First-principles data

triclinic Sn3Ge9Si2 in P1, triclinic, neutral Si-on-Sn antisite (site 1 of 3), 28-atom cell, μ_i = μ_i(pure element) by LDA (remark: doubtful: it includes the strain energy of another functional's geometry) -> energy of formation 0.07 eV
rhombohedral NiBa2P in R3m, rhombohedral, neutral Ni-on-P antisite, 28-atom cell, μ_i = μ_i(pure element) by r2SCAN+rVV10 -> energy of formation 3.15 eV
trigonal ordered Ge0.3125Si0.6875 in P3m1, trigonal, neutral vacant Ge site (site 2 of 5), 64-atom supercell, Si-rich conditions by PET-OMAD-S (machine-learned potential) -> energy of formation 2.60 eV
tetragonal SnCu2Au2Sb in I4mm, tetragonal, neutral Sn-on-Sb antisite, 30-atom cell, μ_i = μ_i(pure element) by r2SCAN+SOC (remark: doubtful: it includes the strain energy of another functional's geometry) -> energy of formation -0.20 eV
tetragonal Pd12Sc3Mg in P4/mmm, tetragonal, neutral vacant Pd site (site 3 of 5), 32-atom cell, μ_i = μ_i(pure element) by GGA-PBEsol -> energy of formation 1.90 eV
tetragonal Zn2Cu3Ta in P4/mmm, tetragonal, neutral vacant Zn site, 24-atom cell, μ_i = μ_i(pure element) by vdW-DF-C09 (remark: doubtful: it includes the strain energy of another functional's geometry) -> energy of formation 2.07 eV
NbMn2 in P63/mmc, neutral Mn vacancy (site 2 of 2), 36-atom cell, Nb-rich by GGA-PBEsol -> energy of formation 2.27 eV
rhombohedral ZnPtSrBa in R3m, rhombohedral, neutral Ba-on-Sr antisite, 28-atom cell, μ_i = μ_i(pure element) by HSE (remark: doubtful: it includes the strain energy of another functional's geometry) -> energy of formation 0.04 eV